Computed values

Compound  Space group  Case  Theory  Result  measured
PbCO3  R-3c, rhombohedral  -  HSE  calculated band gap 4.51 eV  PbCO3 (Pnma): band gap = 4.4 eV
NaNbF6  Fm-3m, cubic  -  r²SCAN  calculated band gap 6.17 eV  -
CsCoO2  P212121, orthorhombic  -  PBE+U  ΔHf -1.37 eV atom⁻¹  -
CaHgBi  P63mc, hexagonal  -  r²SCAN  crystal density 8.13 g/cm^3; signed distance to the hull of all other phases (positive above) 86 meV per atom; DOS at EF 0.27 per eV per atom  -
CaErNi4  F-43m, cubic  -  GGA-PBE  ΔHf -0.33 eV atom⁻¹  -
CoMnFeO4  Pnma, orthorhombic  -  r2SCAN+U  average volume per atom 10.8 Å³/atom  -
CuNi3O4  Cmmm, orthorhombic  -  r²SCAN  ΔHf -1.03 eV atom⁻¹  -
KBiS2  R-3m  -  r²SCAN  ΔHf -0.93 eV atom⁻¹  -
Cr3V16O18F2  P-1, triclinic  -  r2SCAN+U  ΔHf -2.12 eV atom⁻¹  -
CaThAl4  P6/mmm, hexagonal  -  r²SCAN  ΔHf -0.36 eV atom⁻¹  -
RbMnCl4  P4/mmm  -  r2SCAN+U  average volume per atom 29.7 Å³/atom  -
CaVMoO6  Cm  -  r²SCAN  crystal density 4.07 g/cm^3; signed distance to the hull of all other phases (positive above) 90 meV per atom; cohesive energy per atom 5.89 eV atom⁻¹  -
LuNi2Si2  I4/mmm, tetragonal  -  r²SCAN  crystal density 8.12 g/cm^3; cohesive energy per atom 5.44 eV atom⁻¹; DOS at EF 0.59 per eV per atom  -
Ca3Ni9Zn4Al2  Cmmm, orthorhombic  -  r²SCAN  crystal density 6.04 g/cm^3; cohesive energy per atom 3.73 eV atom⁻¹; DOS at EF 0.509 per eV per atom  -
scheelite-type TlReO4  -  -  GGA-PBE  ΔHf -1.59 eV atom⁻¹  -
Ti2CuZn  Fm-3m  -  r²SCAN  average volume per atom 14.9 Å³/atom  -
ThB6  Pm-3m, cubic  spin-unpolarized  r²SCAN  bulk modulus B 204 GPa  -
Ti2Fe4SnSb  R-3m, rhombohedral  double counting: fixed, kelvin: 600  PBEsol+DMFT at 600 K with a fixed double counting, paramagnetic  band gap of the paramagnetic state from DMFT 0.0 eV; mass renormalisation factor within DMFT 2.1; Sommerfeld coefficient γ per formula unit from DMFT 48.5 mJ/(mol K²); largest dynamically screened local magnetic moment along a single axis in the paramagnetic phase (DMFT) 0.6 μB; largest equal-time local moment ⟨m_z²⟩^(1/2) from dynamical mean-field theory (DMFT) 1.77 μB  -
kalsilite-type KFeSiO4  -  -  r2SCAN+U  calculated band gap 3.44 eV  -
Fe3GeH  Pm-3m, cubic  -  GGA-PBE  ΔHf -0.04 eV atom⁻¹  -
PdWF8  Cmcm, orthorhombic  -  r2SCAN+U+rVV10  crystal density 4.90 g/cm^3  -
CsCu3Se2  C2, monoclinic  -  HSE  magnetic moment per atom 0.00 μB per atom  -
Tl2AuTaSe4  C2, monoclinic  start: r²SCAN  G₀W₀@r2SCAN  minimum direct G0W0 band gap (r2SCAN starting point) 2.41 eV; offset of the smallest direct gap above the band gap in G0W0 starting from r2SCAN 0.56 eV  -
Os2NbGa  Fm-3m  -  r²SCAN  ΔHf -0.31 eV atom⁻¹  -
CrO2  I4/m, tetragonal  -  GGA-PBE  largest local moment 1.72 μB; magnetic polarization J 0.66 T; absolute spin polarisation at the Fermi level 100 %; energy of the lowest non-ferromagnetic order relative to the ferromagnetic state 44 meV per magnetic atom  CrO2 (P42/mnm): saturation magnetisation = 0.628 T (approximate value)
Rb2GeTeO6  P-31c, trigonal  -  r2SCAN+rVV10  crystal density 5.12 g/cm^3; cohesive energy per atom 4.20 eV atom⁻¹  -
TlAcTe2  Fm-3m  -  optB88-vdW  calculated band gap 0.67 eV  -
Li3GaB2O6  I-42d, tetragonal  -  r²SCAN  ε∞ (r2SCAN) 2.93  -
Rb2MnTiCl6  C2/m  -  HSE  largest local moment 4.43 μB; magnetic polarization J 0.00 T; energy of the lowest non-ferromagnetic order relative to the ferromagnetic state -4 meV per magnetic atom  -
Nb2Tc  I4/mmm, tetragonal  -  r²SCAN  magnetic moment per atom 0.00 μB per atom  -
Y2O2(SO4)  C2/c, monoclinic  -  r²SCAN  bulk modulus B 132 GPa  -
Pu2RuPd  P4/mmm, tetragonal  -  GGA-PBE  average volume per atom 20.6 Å³/atom  -